Computed values

DFT-r2SCAN run on CuGaW2O8 (C2/c) finished: hole mass (harmonic mean over directions) = 2.502 m_e